First-principles data

The (110) surface of CaYAgAl (space group F-43m) (7.7 Å film) was studied in HSE, where its theoretical band gap Eg equals 0.00 eV.

The (110) surface plane of Fe2CoPd3 (space group P4/mmm) (3.7-Å-thick slab) was studied in HSE, where its theoretical band gap Eg equals 0.00 eV.

Within HSE, the (11-20) surface plane of SnGeSiO6 (space group P312) (7.2-Å-thick slab) (remark: doubtful: the cells may differ in a second way, such as a distortion that only some of them made, so their differences needn't come from the stated change) is found to have a theoretical band gap Eg of 3.71 eV.

A slab cut parallel to the (110) plane of Ru2AuAl3 (thickness ≈ 11 Å, indices referred to the ordered cell, Mg substituted for the outermost Al) was studied in HSE, where its theoretical band gap Eg equals 0.00 eV.

The (11-20) surface plane of RbLiGeF6 (space group P312) (10.4-Å-thick slab) was studied in HSE, where its theoretical band gap Eg equals 5.69 eV.

Within HSE, the (010) surface plane of CsHgFCl2 (space group P2_1/m) (9.0-Å-thick slab) (remark: doubtful: the cells may differ in a second way, such as a distortion that only some of them made, so their differences needn't come from the stated change) is found to have a theoretical band gap Eg of 3.94 eV.

The (010) surface plane of HfNiGe (space group Pnma) (3.8-Å-thick slab) was studied in HSE (remark: doubtful), where its theoretical band gap Eg equals 0.21 eV.

Within HSE06+D3(BJ), a two-dimensional structure of SbSeO (space group C2) (1L) is found to have a theoretical band gap Eg of 2.10 eV.

A slab cut parallel to the (001) plane of ErTiGe (thickness ≈ 8 Å) was studied in GGA-PBEsol, where its theoretical band gap Eg equals 0.00 eV.

The (010) surface plane of Pd5Se4 (space group P2_1/c) (4.6-Å-thick slab) was studied in HSE, where its theoretical band gap Eg equals 0.00 eV.

Within HSE, the (100) surface plane of Sc4GeO8 (space group C2/m) (10.1-Å-thick slab) is found to have a theoretical band gap Eg of 5.69 eV.

Within GGA-PBEsol, La4Ir8Si3Ge5 (space group C2) is found to have a theoretical band gap Eg of 0.00 eV.